| compound | system | theory | remark | result |
|---|---|---|---|---|
| CH₃CH₂I adsorbed on the Ru(0001) surface | - | rev-vdW-DF2 | this method missed its lab check on binding energies | adsorption free energy in the harmonic approximation at 200 °C and 10 Pa -0.22 eV; adsorption free energy in the harmonic approximation at 300 °C and 10 Pa 0.02 eV; adsorption free energy in the harmonic approximation at 400 °C and 10 Pa 0.26 eV |
| a-InGaZnO₄ (6.9 OH/nm²) | surface Zn atom (bonded to H and 3 O; 3.4 Å below the adsorbate-free surface's top heavy atom) beside intact adsorbed SiHCl3, coverage = 0.86/nm2 | HSE06 ΔSCF on r2SCAN+rVV10 geometries | its lab check passed, but had no case like this; one small patch, and a learned potential made the glass; the surface is metastable, as it has a lower form; at best metastable, as a reacted form is lower; a bond of the surface opens | ΔEB(Zn 2p3/2) relative to the substrate line 0.24 eV |
| bare Cu(110) | reaction BuSH → SBu* + H* (by S-H scission; BuSH = butanethiol), 1.08 nm² cell | rev-vdW-DF2//r2SCAN+rVV10 | r2SCAN+rVV10 missed its lab check on barriers | surface reaction barrier starting from the adsorbed state 0.30 eV; ΔETS (vs. separated reactants) -0.76 eV |
| α-cristobalite SiO₂(101) with 4.9 ≡Si-OH per nm² (one OH per surface Si bearing it) | etch step (*O)2SiF2 + HF(g) + HF(g) → (*O)SiF3 + *OH + HF(g) (HF breaking the Si-O back bond, with a second HF as the proton's relay; once the site has reacted with 1 HF), 1.63 nm² supercell | r2SCAN+rVV10 | - | zero-point energy contribution to the activation energy from the adsorbed state -0.08 eV; zero-point correction to the apparent activation barrier, measured from the separated reactants 0.09 eV; ZPE correction to the co-adsorption energy of the two molecules in the pre-reaction state 0.17 eV; ZPVE correction to ΔE_rxn (separated products relative to separated reactants) 0.10 eV |
| SiF₂N(CH₃)₂* dissociation into N(CH₃)₂* and SiF₂* on the Co/Si-terminated CoSi(100) surface | - | RPBE//rev-vdW-DF2 | not checked against measurements | reaction energy relative to isolated adsorbed species, without coadsorbate interactions 0.47 eV |
| hydroxylated monoclinic HfO₂(-111) surface (2.3 terminal OH/nm², 2.3 bridging OH/nm²) | surface O atom (bonded to Hf, and to Ta of the adsorbate; 0.2 Å above the adsorbate-free surface's top heavy atom) beside the adsorbed product of the step O-H* + TaCl5 → O-TaCl4* + HCl, coverage = 0.76/nm2 | r2SCAN on r2SCAN+rVV10 geometries | the product may have lower forms | ground-state partial charge on O from Bader analysis -1.09 e; atoms-in-molecules (AIM) charge on O with the core vacancy present and its charge counted -0.69 e |
| amorphous Si₃N₄ film surface with NH₂ and NH site densities of 4.3 and 4.3 nm⁻², respectively | RuO4 adsorbed on a full inhibitor layer of benzotriazole (bound by benzotriazole + NH2* → C6H4N3* + NH3; 3.4 per nm²), less one molecule per cell,, surface cell area 1.16 nm² | transition-state theory on rev-vdW-DF2//r2SCAN+rVV10 | not checked against measurements; one patch of a glass that a learned potential made; the slab has a lower form; with estimated vibrations | Arrhenius Ea for molecular desorption at 250 °C 0.45 eV; log10(k_des/s⁻¹) for molecular desorption at 150 °C 10.0; log10(k_des/s⁻¹) for molecular desorption at 250 °C 11.0; log10(k_des/s⁻¹) for molecular desorption at 350 °C 11.7 |
| 2×1-reconstructed Si(100) with both atoms of each dimer terminated by one H apiece | TiI4 adsorbed, surface cell area 1.18 nm² | transition-state theory on optB88-vdW//r2SCAN+rVV10 | not checked against measurements | log10(k_des/s⁻¹) for molecular desorption at 150 °C 11.2; log10(k_des/s⁻¹) for molecular desorption at 250 °C 12.3 |